Ca$_{2}$TlIO$_{6}$ (space group No. 146) was studied in GGA-PBEsol, where its θ$_{D}$ from the mean sound velocity equals 314.4 K.